DFT (r2SCAN) gives As6 Ca4 Cu8 Ge1 Si1 (I-42m) a calculated E_g of 0.00 eV.
hybrid DFT (HSE06) predicts that Cd3 Mg2 Se1 Te4 (R3m) has a calculated E_g of 1.49 eV.
hybrid DFT (HSE06) predicts that a (110) film of Hf2NbGa (about 7 Å thick, with Zn for the outermost Ga) has a calculated E_g of 0.00 eV.
hybrid DFT (HSE06) gives Bi1 Te1 Y2 (11-20) (R-3m) (8.7 Å film) a calculated E_g of 0.00 eV.
DFT (PBEsol) gives Al5 Rh4 Ta1 (110) (P4/mmm) (8.3 Å film) a calculated E_g of 0.00 eV.
DFT (r2SCAN) gives As2 Hf1 Ni1 (100) (P4/nmm) (9.5 Å film) a calculated E_g of 0.00 eV.
HISS gives MgCdS2 (R3m) a calculated E_g of 3.26 eV.
HSEsol gives O6 Se1 Sr2 Zn1 (Fm-3m) a calculated E_g of 2.14 eV.
HSE06+D3 predicts that an atomically thin sheet of Br2 S2 Zr1 (C2/m) (1 layer) has a calculated E_g of 2.55 eV.
DFT (PBEsol) gives Zr2In (P63/mmc) a calculated E_g of 0.00 eV.
r2SCAN+rVV10 predicts that the (001) surface of WCr (Imma) (12.8 Å film) has a calculated E_g of 0.00 eV.
hybrid DFT (HSE06) predicts that As4 Cd1 Ge1 Pb1 Zn1 (C2) has a calculated E_g of 0.00 eV.
hybrid DFT (HSE06) gives Co2 Ir3 Ni1 W2 (Pm) a calculated E_g of 0.00 eV.
HISS gives the (010) surface of AgAlS2 (Pna21) (11.8 Å film) a calculated E_g of 3.78 eV. In experiments on bulk AgAlS2 (chalcopyrite, I-42d), the band gap is 3.13 eV.
WC predicts that WC-type HfS (11-20) (10.1 Å film) has a calculated E_g of 0.00 eV.
SOGGA gives H4 Pd1 Rb2 (100) (I4/mmm) (6.0 Å film) a calculated E_g of 2.88 eV.
TASK predicts that Mo1 Nb2 Zn1 (110) (P4/mmm) (6.9 Å film) has a calculated E_g of 0.00 eV.
PBEsol+DMFT predicts that Co1 Ga4 Rh3 (110) (P4/mmm) (4.2 Å film) has a calculated E_g of 0.00 eV.
hybrid DFT (HSE06) gives Ag2 Sr1 Zn2 (100) (P4/nmm) (6.7 Å film) a calculated E_g of 0.00 eV.
DFT (r2SCAN) gives Cu2 Hf2 Pd1 (100) (P4/mbm) (10.2 Å film) a calculated E_g of 0.00 eV.
DFT (r2SCAN) predicts that the (001) surface of BaCa2Sn (Cmcm) (9.0 Å film) has a calculated E_g of 0.00 eV.
DFT (PBEsol) predicts that Ge1 N1 Sc2 (10-10) (P63/mmc) (13.9 Å film) has a calculated E_g of 0.00 eV.
hybrid DFT (HSE06) gives Ba1 Mg5 Pt2 (010) (Immm) (4.1 Å film) a calculated E_g of 0.00 eV.
DFT (PBEsol) predicts that Nb1 Rh1 Ta1 Ti1 (110) (P4mm) (9.0 Å film) has a calculated E_g of 0.00 eV.
PBEsol+DMFT gives Mn1 Zn1 (P4/mmm) a calculated E_g of 0.00 eV.
hybrid DFT (HSE06) gives the (100) surface of Pt8In (I4/mmm) (16.8 Å film) a calculated E_g of 0.00 eV.
hybrid DFT (HSE06) predicts that Co1 Ni1 Si2 Ti2 (010) (Pmc21) (20.7 Å film) has a calculated E_g of 0.00 eV.
HSE03 predicts that Ta8Pt (Fmmm) has a calculated E_g of 0.00 eV.
r2SCAN+D3(BJ)-ATM gives Ca1 Ge1 Li2 (110) (Fm-3m) (11.6 Å film) a calculated E_g of 0.00 eV.
DFT (r2SCAN) predicts that a (110) thin film of Al4 Co1 Ir5 (about 8 Å thick, with Cu for the outermost Co) has a calculated E_g of 0.00 eV.
mBJ predicts that Ag1 Nb1 O3 (P21/c) has a calculated E_g of 1.79 eV. As measured, Ag1 Nb1 O3 (phase not stated) has a band gap of 2.9 eV.
DFT (LDA) gives an atomically thin sheet of 1T-NbTe2 (2 layers) a calculated E_g of 0.00 eV. Experiment gives bulk NbTe2 (C2/m) a band gap of 0 eV (a metal, no gap).